Simulation summary

- Ti0.51Al0.31Zr0.18O1.845 glass: r2SCAN+rVV10 (remark: a learned potential made the glass) harmonic heat capacity (100 K) 0.212 J/(g K), harmonic heat capacity (150 K) 0.356 J/(g K), harmonic heat capacity (200 K) 0.475 J/(g K), harmonic heat capacity (250 K) 0.567 J/(g K), harmonic heat capacity (300 K) 0.636 J/(g K), harmonic heat capacity (400 K) 0.727 J/(g K)
- O0.6667Ge0.3333 glass, Bi substituting for Ge: HSE06 (remark: this method missed its lab check; a learned potential made the glass) standard deviation over sites of the vertical level above valence band (charge +1 to 0) 0.35 eV, standard deviation over sites of the vertical level above valence band (charge 0 to +1) 0.35 eV, standard deviation over sites of the vertical level above valence band (charge 0 to -1) 0.35 eV, standard deviation over sites of the vertical level above valence band (charge -1 to 0) 0.61 eV
- Ge21S61Te18 glass: r2SCAN+rVV10 (remark: a learned potential made the glass; this method failed its lab check; its conductivities tend to be low) Allen-Feldman thermal conductivity (600 K) 0.158 W/(m K)
- Al0.57Ca0.43O1.285 glass: r2SCAN+rVV10 (remark: a learned potential made the glass) Cahill-Pohl minimum thermal conductivity at 300 K 1.1 W/(m K), Cahill-Pohl minimum thermal conductivity at high temperature 1.4 W/(m K), longitudinal speed of sound 6.64 km/s, transverse speed of sound 3.55 km/s